With PET-OMat-S (machine-learned potential), we obtain for Li2Mn3Te4 in Cm a highest zone-center phonon frequency of the computed cell of 245.2 cm^-1.